Computed values

LDA run on Ga2In3N4As [Imm2] finished: atomic volume = 15.5 Å^3/atom
SevenNet-0 (machine-learned potential) run on BaSrFeBiO6 [F-43m], at 6 GPa (remark: not the ground state) finished: atomic volume = 13.7 Å^3/atom
EAM (force field) run on CoNiAl2 [P4/mmm], +3% biaxial strain in the (001) plane finished: atomic volume = 11.9 Å^3/atom
LDA run on ZnHgSTe [Pmm2] finished: atomic volume = 25.8 Å^3/atom
PET-OMat-S (machine-learned potential) run on monoclinic Cr3Se4, -0.8% uniaxial strain along [010] finished: atomic volume = 20.0 Å^3/atom
PBE run on Cs4BiTaF12 [P-3m1], -2% uniaxial strain along [1-100] finished: atomic volume = 23.5 Å^3/atom
PBE+D3(BJ) run on MoReS3Se [P3m1], +3% uniaxial strain along [1-100] finished: atomic volume = 17.8 Å^3/atom
PBEsol run on ordered Mg0.5Zn0.5S0.5Se0.5 [P3m1], +2.4% biaxial strain in the (0001) plane finished: atomic volume = 23.1 Å^3/atom